{"formula": "amorphous InGaZnO4 of low density (5.24 g/cm³)", "case": "In atom (with a share of the trapped electrons; neighbours O at 2.11, 2.12 and 2.18 Å; nearest metal In at 2.67 Å; 2.66 Å from the defect) at interstitial H (charge -1; as a hydroxyl; nearest metals Ga at 2.6 Å, In at 2.7 Å, In at 2.7 Å, In at 2.9 Å and Zn at 3.0 Å)", "xc": "r²SCAN", "remark": "such values missed their lab check, which had only other elements; a learned potential made the glass; metals trap two of the electrons, and in HSE06 such forms are almost never as stable as charge +1; includes a lasting rearrangement of the glass", "¹¹⁵In quadrupolar coupling constant C_Q [MHz]": -374, "asymmetry ηQ of the quadrupole coupling tensor": 0.63}
{"formula": "a-InGaZnO (In:Ga:Zn = 1:3:2)", "case": "In atom (bonded to 6 O; 3.90 Å from the defect) at interstitial H (charge +1; as a hydroxyl; nearest metals Ga at 2.4 Å, Ga at 2.5 Å, Ga at 2.5 Å, Ga at 2.7 Å and In at 3.2 Å)", "xc": "HSE06 on r2SCAN geometries", "remark": "such values missed their lab check, which had only other elements; a learned potential made the glass", "¹¹⁵In quadrupolar coupling constant C_Q [MHz]": -274}
{"formula": "a-InGaZnO (In:Ga:Zn = 3:1:2)", "case": "In atom (bonded to 5 O; 2.54 Å from the defect) at an O vacancy (charge 0; the missing O was bonded to 3 In and 1 Zn; nearest metals Zn at 1.6 Å, In at 1.9 Å, In at 2.5 Å, In at 2.9 Å and In at 3.1 Å)", "xc": "HSE06 on r2SCAN geometries", "remark": "such values missed their lab check, which had only other elements; a learned potential made the glass; it may ionize in a larger cell", "¹¹⁵In quadrupolar coupling constant C_Q [MHz]": 224}
{"formula": "amorphous In-Ga-Zn oxide (In:Ga:Zn = 10:1:1)", "case": "In atom (bonded to 5 O; 2.83 Å from the defect) at interstitial H (charge +1; as a hydroxyl; nearest metals Zn at 2.4 Å, In at 2.6 Å, Ga at 2.6 Å, In at 2.7 Å and In at 2.8 Å)", "xc": "r²SCAN", "remark": "such values missed their lab check, which had only other elements; a learned potential made the glass", "¹¹⁵In quadrupolar coupling constant C_Q [MHz]": 287, "asymmetry ηQ of the quadrupole coupling tensor": 0.13}
{"formula": "In-Ga-O in the amorphous phase (In:Ga at. ratio 1:1)", "case": "In atom (bonded to 5 O and 1 H; to 5 O without the defect; 2.13 Å from the defect) at an O vacancy holding two H (charge 0; as two H on metals; the missing O was bonded to 1 In and 2 Ga; nearest metals Ga at 1.9 Å, Ga at 2.0 Å, In at 2.2 Å, In at 3.2 Å and Ga at 3.2 Å)", "xc": "HSE06 on r2SCAN geometries", "remark": "such values missed their lab check, which had only other elements; a learned potential made the glass", "¹¹⁵In quadrupolar coupling constant C_Q [MHz]": -165}
{"formula": "a-InGaZnO (In:Ga:Zn = 2:1:1)", "case": "In atom (bonded to 4 O and 1 H; to 6 O without the defect; 2.10 Å from the defect) at an O vacancy holding one H (charge +1; as H on metal; the missing O was bonded to 2 In and 1 Ga; nearest metals In at 2.1 Å, In at 2.4 Å, Zn at 2.6 Å, Ga at 2.7 Å and Zn at 3.1 Å)", "xc": "LAK on r2SCAN geometries", "remark": "such values missed their lab check, which had only other elements; a learned potential made the glass", "¹¹⁵In quadrupolar coupling constant C_Q [MHz]": -203}
{"formula": "amorphous In-Ga-Zn oxide (In:Ga:Zn = 1:1:2)", "case": "In atom (bonded to 6 O; 3.15 Å from the defect) at an O vacancy holding one H (charge -1; as H on metal; the missing O was bonded to 1 In, 1 Ga and 2 Zn; nearest metals In at 1.7 Å, In at 2.1 Å, Zn at 2.2 Å, Ga at 2.7 Å and Zn at 3.2 Å)", "xc": "r²SCAN", "remark": "such values missed their lab check, which had only other elements; a learned potential made the glass; metals trap two of the electrons, and in HSE06 such forms are almost never as stable as charge +1; includes a lasting rearrangement of the glass", "¹¹⁵In quadrupolar coupling constant C_Q [MHz]": -268, "asymmetry ηQ of the quadrupole coupling tensor": 0.75}
{"formula": "amorphous In-Ga-Zn oxide (In:Ga:Zn = 3:1:1)", "case": "In atom (bonded to 5 O; 3.83 Å from the defect) at an O vacancy holding one H (charge +1; as H on metal; the missing O was bonded to 2 In, 1 Ga and 1 Zn; nearest metals Ga at 1.9 Å, In at 2.4 Å, In at 2.5 Å, Zn at 2.6 Å and In at 3.4 Å)", "xc": "HSE06 on r2SCAN geometries", "remark": "such values missed their lab check, which had only other elements; a learned potential made the glass", "¹¹⁵In quadrupolar coupling constant C_Q [MHz]": -286}
{"formula": "In-Zn-O in the amorphous phase (In:Zn at. ratio 1:3)", "case": "In atom (bonded to 5 O; to 6 O without the defect; 2.91 Å from the defect) at interstitial H (charge +1; as a hydroxyl; nearest metals Zn at 2.3 Å, In at 2.5 Å, Zn at 2.7 Å, Zn at 2.7 Å and Zn at 2.8 Å)", "xc": "HSE06 on r2SCAN geometries", "remark": "such values missed their lab check, which had only other elements; a learned potential made the glass; includes a lasting rearrangement of the glass", "¹¹⁵In quadrupolar coupling constant C_Q [MHz]": 298}
{"formula": "a-InGaZnO (In:Ga:Zn = 4:2:3)", "case": "In atom (bonded to 6 O at 2.09 to 2.40 Å), sample 5, generated by quenching, no defect introduced", "xc": "r2SCAN with semicore states", "remark": "such values missed their lab check, which had only other elements; a learned potential made the glass", "¹¹⁵In quadrupolar coupling constant C_Q [MHz]": 203}
{"formula": "amorphous In-Ga-Zn oxide (In:Ga:Zn = 2:1:2)", "case": "In atom (bonded to 5 O at 2.09 to 2.22 Å), defect-free, quenched sample 1", "xc": "HSE06 on r2SCAN geometries", "remark": "such values missed their lab check, which had only other elements; a learned potential made the glass", "¹¹⁵In quadrupolar coupling constant C_Q [MHz]": 196}
{"formula": "a-InGaZnO (In:Ga:Zn = 1:1:4)", "case": "In atom (bonded to 5 O at 1.99 to 2.41 Å), sample 3, generated by quenching, no defect introduced", "xc": "LAK on r2SCAN geometries", "remark": "such values missed their lab check, which had only other elements; a learned potential made the glass; the sign means little, as η is near 1", "¹¹⁵In quadrupolar coupling constant C_Q [MHz]": 326}
{"formula": "a-InGaZnO (In:Ga:Zn = 5:1:3)", "case": "In atom (bonded to 6 O; 2.71 Å from the defect) at interstitial H (charge +1; as a hydroxyl; nearest metals In at 2.5 Å, In at 2.6 Å, In at 2.7 Å, In at 2.7 Å and In at 3.0 Å)", "xc": "HSE06 on r2SCAN geometries", "remark": "such values missed their lab check, which had only other elements; a learned potential made the glass", "¹¹⁵In quadrupolar coupling constant C_Q [MHz]": -285}
{"formula": "a-InGaZnO (In:Ga:Zn = 4:1:1)", "case": "In atom (with a share of the trapped electrons; neighbours O at 2.12, 2.16, 2.22 and 2.35 Å; nearest metal In at 2.86 Å; 1.89 Å from the defect) at an O vacancy (charge 0; the missing O was bonded to 3 In; nearest metals In at 1.5 Å, In at 1.9 Å, In at 2.9 Å, In at 3.5 Å and In at 3.7 Å)", "xc": "LAK on r2SCAN geometries", "remark": "such values missed their lab check, which had only other elements; a learned potential made the glass; the structure isn't a minimum in HSE06", "¹¹⁵In quadrupolar coupling constant C_Q [MHz]": 291, "asymmetry ηQ of the quadrupole coupling tensor": 0.47}
{"formula": "amorphous In2O3", "case": "In atom (bonded to 5 O at 2.08 to 2.23 Å) (the lower in coupling of 2 such), defect-free, quenched sample 2", "xc": "r2SCAN with semicore states", "remark": "such values missed their lab check, which had only other elements; a learned potential made the glass", "¹¹⁵In quadrupolar coupling constant C_Q [MHz]": -220}
{"formula": "a-InGaZnO (In:Ga:Zn = 2:1:3)", "case": "In atom (bonded to 5 O; to 6 O without the defect; 2.22 Å from the defect) at an O vacancy (charge 0; the missing O was bonded to 2 In, 1 Ga and 1 Zn; nearest metals In at 1.9 Å, In at 2.2 Å, Ga at 2.4 Å, Zn at 3.0 Å and Zn at 3.4 Å)", "xc": "HSE06 on r2SCAN geometries", "remark": "such values missed their lab check, which had only other elements; a learned potential made the glass; includes a lasting rearrangement of the glass", "¹¹⁵In quadrupolar coupling constant C_Q [MHz]": 249}